DD-RSH-CAM run on rhombohedral YOF (#166), ruthenium interstitial finished: dNN(Ru–O) at q = -2 = 2.14 Å
DD-RSH-CAM run on HfO2 (#29), ruthenium interstitial finished: dNN(Ru–O) at q = -2 = 1.99 Å
r2SCAN run on ordered PbZr0.5Ti0.5O3 (#160), substitutional ruthenium on the lead site, at the 3a Wyckoff position with 9 O nearest neighbours, average distance 2.77 Å (remark: this charge state isn't settled) finished: dNN(Ru–O) at q = +1 = 1.95 Å, off-center distance of the Ru dopant, charge state +1 = 1.30 Å, dNN(Ru–O) at q = 0 = 2.02 Å, off-center distance of the Ru dopant, charge state 0 = 1.36 Å, dNN(Ru–O) at q = -1 = 2.05 Å, off-center distance of the Ru dopant, charge state -1 = 1.53 Å
DD-RSH-CAM run on tetragonal TiPbO3, substitutional ruthenium on the titanium site finished: dNN(Ru–O) at q = -2 = 2.08 Å, off-center distance of the Ru dopant, charge state -2 = 0.35 Å, dNN(Ru–O) at q = -4 = 1.94 Å, off-center distance of the Ru dopant, charge state -4 = 0.96 Å
HSE06 run on ferroelectric LiNbO3 (R3c), Ru on Nb's site finished: dNN(Ru–O) at q = -3 = 2.04 Å, off-center distance of the Ru dopant, charge state -3 = 0.20 Å
HSE06 run on ferroelectric LiTaO3 (R3c), Ru on Li's site finished: dNN(Ru–O) at q = +2 = 2.00 Å, off-center distance of the Ru dopant, charge state +2 = 0.33 Å, dNN(Ru–O) at q = +1 = 2.08 Å, off-center distance of the Ru dopant, charge state +1 = 0.40 Å, dNN(Ru–O) at q = -1 = 2.08 Å, off-center distance of the Ru dopant, charge state -1 = 0.40 Å
DD-RSH-CAM run on tetragonal BaTiO3 (P4mm), interstitial Ru (remark: the perfect host is probably unstable at 0 K) finished: dNN(Ru–O) at q = +4 = 1.88 Å, dNN(Ru–O) at q = +3 = 1.92 Å, dNN(Ru–O) at q = +2 = 2.01 Å, dNN(Ru–O) at q = +1 = 2.08 Å, dNN(Ru–O) at q = 0 = 2.09 Å
HSE06 run on tetragonal GeO2, ruthenium interstitial (remark: this charge state isn't settled) finished: dNN(Ru–O) at q = +4 = 1.86 Å, dNN(Ru–O) at q = +3 = 1.92 Å, dNN(Ru–O) at q = +2 = 1.96 Å
r2SCAN run on Cu2O (#224), ruthenium interstitial (remark: the guest may have taken a host atom's site; this charge state isn't settled) finished: dNN(Ru–O) at q = +1 = 1.99 Å
r2SCAN run on ZrO2 (Pca21), Ru on Zr's site finished: dNN(Ru–O) at q = +4 = 1.74 Å, off-center distance of the Ru dopant, charge state +4 = 0.32 Å, dNN(Ru–O) at q = +3 = 1.74 Å, off-center distance of the Ru dopant, charge state +3 = 0.27 Å, dNN(Ru–O) at q = -1 = 2.02 Å, off-center distance of the Ru dopant, charge state -1 = 0.28 Å
DD-RSH-CAM run on B-Ta2O5 (#15), substitutional ruthenium on the tantalum site finished: dNN(Ru–O) at q = +3 = 1.70 Å, off-center distance of the Ru dopant, charge state +3 = 0.29 Å, dNN(Ru–O) at q = +1 = 1.86 Å, off-center distance of the Ru dopant, charge state +1 = 0.17 Å, dNN(Ru–O) at q = 0 = 1.78 Å, off-center distance of the Ru dopant, charge state 0 = 0.11 Å
r2SCAN run on cubic TiSrO3 (#221), substitutional ruthenium on the strontium site (remark: this charge state isn't settled) finished: dNN(Ru–O) at q = +4 = 1.64 Å, off-center distance of the Ru dopant, charge state +4 = 0.95 Å, dNN(Ru–O) at q = +2 = 1.92 Å, off-center distance of the Ru dopant, charge state +2 = 1.03 Å
DD-RSH-CAM run on cubic Y2O3, substitutional ruthenium on the yttrium site, at the 8a Wyckoff position with 6 O nearest neighbours, average distance 2.28 Å finished: dNN(Ru–O) at q = +4 = 1.86 Å, off-center distance of the Ru dopant, charge state +4 = 0.25 Å, dNN(Ru–O) at q = +3 = 1.86 Å, off-center distance of the Ru dopant, charge state +3 = 0.14 Å, dNN(Ru–O) at q = +2 = 1.97 Å, off-center distance of the Ru dopant, charge state +2 = 0.00 Å
r2SCAN run on alpha-Al2O3, ruthenium interstitial (remark: this charge state isn't settled) finished: dNN(Ru–O) at q = +4 = 1.96 Å, dNN(Ru–O) at q = +3 = 1.98 Å, dNN(Ru–O) at q = +2 = 2.05 Å, dNN(Ru–O) at q = +1 = 2.09 Å, dNN(Ru–O) at q = 0 = 2.19 Å, dNN(Ru–O) at q = -2 = 2.04 Å
r2SCAN run on B-Nb2O5, substitutional ruthenium on the niobium site finished: dNN(Ru–O) at q = -2 = 1.94 Å, off-center distance of the Ru dopant, charge state -2 = 0.22 Å, dNN(Ru–O) at q = -3 = 1.95 Å, off-center distance of the Ru dopant, charge state -3 = 0.25 Å
DD-RSH-CAM run on rutile TiO2 (#136), substitutional ruthenium on the titanium site finished: dNN(Ru–O) at q = +3 = 1.83 Å, off-center distance of the Ru dopant, charge state +3 = 0.11 Å, dNN(Ru–O) at q = +2 = 1.83 Å, off-center distance of the Ru dopant, charge state +2 = 0.08 Å, dNN(Ru–O) at q = +1 = 1.92 Å, off-center distance of the Ru dopant, charge state +1 = 0.00 Å